[r²SCAN] WU2C3 in P63/mmc: D_calc = 14.80 g/cm3, formation energy with respect to competing phases = 108 meV per atom, cohesive energy of the solid = 7.19 eV/atom, density of states at the Fermi level = 0.41 per eV per atom
[r²SCAN] Ni2CuLiO4 in P-1: D_calc = 5.85 g/cm3, cohesive energy of the solid = 4.50 eV/atom, density of states at the Fermi level = 0.184 per eV per atom
[r²SCAN] Sn2IrTi2Li in I-42d: D_calc = 7.67 g/cm3, formation energy with respect to competing phases = 223 meV per atom, cohesive energy of the solid = 4.45 eV/atom, density of states at the Fermi level = 0.16 per eV per atom
[PBE] Li2CoSn in F-43m: D_calc = 5.44 g/cm3, formation energy with respect to competing phases = 125 meV per atom, cohesive energy of the solid = 3.02 eV/atom, density of states at the Fermi level = 0.72 per eV per atom
[r2SCAN+U+rVV10] Mn4F11 in P1: D_calc = 3.62 g/cm3
[r²SCAN] YFe4N4 in I4/m: D_calc = 6.27 g/cm3, formation energy with respect to competing phases = 86 meV per atom, cohesive energy of the solid = 5.12 eV/atom, density of states at the Fermi level = 0.20 per eV per atom
[r²SCAN] CsPbO4C in Cm: D_calc = 5.26 g/cm3, formation energy with respect to competing phases = 40 meV per atom, cohesive energy of the solid = 4.73 eV/atom
[r2SCAN+rVV10] magnesium indium telluride in I-42m: D_calc = 5.17 g/cm3, formation energy with respect to competing phases = -7 meV per atom, cohesive energy of the solid = 3.05 eV/atom [observed: density = 5.39 g/cm³ (β-Cu2HgI4 type)]
[rev-vdW-DF2] arsenic telluride in C2/m: D_calc = 6.41 g/cm3, formation energy with respect to competing phases = 54 meV per atom, density of states at the Fermi level = 0.26 per eV per atom [observed: As2Te3 (monoclinic, C2/m): density = 6.25 g/cm³]
[r²SCAN] Ta2ZrB6 in P63/mmc: D_calc = 10.11 g/cm3, formation energy with respect to competing phases = 37 meV per atom, cohesive energy of the solid = 7.34 eV/atom, density of states at the Fermi level = 0.25 per eV per atom
[r2SCAN+rVV10] γ-copper(I) bromide: D_calc = 5.38 g/cm3, formation energy with respect to competing phases = 52 meV per atom, cohesive energy of the solid = 3.11 eV/atom [observed: density = 5.17 g/cm³ (zincblende), cohesive energy = 2.9 eV per atom]
[r²SCAN] SnGe8Si in I-4: D_calc = 5.13 g/cm3, formation energy with respect to competing phases = 24 meV per atom, cohesive energy of the solid = 3.87 eV/atom
[PBEsol] B2 AuTm: D_calc = 14.24 g/cm3, density of states at the Fermi level = 0.47 per eV per atom
[r²SCAN] NaVWO6 in P312: D_calc = 5.26 g/cm3, cohesive energy of the solid = 5.73 eV/atom
[r²SCAN] CdLuCsTe3 in Cmcm: D_calc = 5.92 g/cm3, formation energy with respect to competing phases = -9 meV per atom, cohesive energy of the solid = 3.40 eV/atom [observed: density = 6.106 g/cm³ (orthorhombic, X-ray density)]
[r²SCAN] Os4Be2Si3 in Cmmm: D_calc = 13.48 g/cm3, formation energy with respect to competing phases = 58 meV per atom, cohesive energy of the solid = 6.38 eV/atom, density of states at the Fermi level = 0.35 per eV per atom
[r2SCAN+rVV10] SnInBr3 in Cmcm: D_calc = 4.81 g/cm3, formation energy with respect to competing phases = 30 meV per atom, cohesive energy of the solid = 2.89 eV/atom
[r²SCAN] Be2Mn in P63/mmc, NM calculation: D_calc = 4.91 g/cm3, cohesive energy of the solid = 3.71 eV/atom, density of states at the Fermi level = 0.638 per eV per atom [observed: Be2Mn (P63/mmc): density = 4.494 g/cm³ (X-ray density)]
[r²SCAN] Fe3Ni6Si3O16 in Cm: D_calc = 5.24 g/cm3, formation energy with respect to competing phases = 26 meV per atom, cohesive energy of the solid = 5.49 eV/atom
[r²SCAN] BeFe2 in I4/mcm: D_calc = 6.54 g/cm3, formation energy with respect to competing phases = 57 meV per atom, cohesive energy of the solid = 4.44 eV/atom, density of states at the Fermi level = 0.50 per eV per atom
[r2SCAN+rVV10] Ta7BiO19 in P-6c2: D_calc = 8.84 g/cm3, formation energy with respect to competing phases = -9 meV per atom, cohesive energy of the solid = 7.26 eV/atom
[PBEsol] ScZnLi3S4 in Pm: D_calc = 2.71 g/cm3
[r²SCAN] Pt5Y in P6/mmm: D_calc = 16.33 g/cm3, formation energy with respect to competing phases = -36 meV per atom, cohesive energy of the solid = 6.16 eV/atom, density of states at the Fermi level = 0.66 per eV per atom
[PBE+U] V2MnO5 in P-1: D_calc = 4.50 g/cm3
[PBE] Ta4GaTe4Se4 in F-43m: D_calc = 8.45 g/cm3, formation energy with respect to competing phases = 171 meV per atom, cohesive energy of the solid = 4.67 eV/atom, density of states at the Fermi level = 0.54 per eV per atom
[r²SCAN] GaCoSc in Pnma: D_calc = 6.23 g/cm3, formation energy with respect to competing phases = 78 meV per atom, cohesive energy of the solid = 4.30 eV/atom, density of states at the Fermi level = 0.60 per eV per atom
[PBE] RbAlF4 in P6222: D_calc = 2.04 g/cm3, cohesive energy of the solid = 4.78 eV/atom
[r²SCAN] NaB2AsO6 in P1: D_calc = 3.13 g/cm3, formation energy with respect to competing phases = 34 meV per atom, cohesive energy of the solid = 5.41 eV/atom
[PBE] GdCsSe2 in R-3m: D_calc = 5.51 g/cm3, formation energy with respect to competing phases = -77 meV per atom, cohesive energy of the solid = 4.15 eV/atom
[PBE] Pt2MoSi3 in Pmc21: D_calc = 10.55 g/cm3, formation energy with respect to competing phases = -12 meV per atom, cohesive energy of the solid = 5.81 eV/atom, density of states at the Fermi level = 0.20 per eV per atom
[optB86b-vdW] YOCl in I4/mmm: D_calc = 3.69 g/cm3, formation energy with respect to competing phases = 61 meV per atom
[r2SCAN+U] RuCrBa2O6 in P-6m2: D_calc = 6.46 g/cm3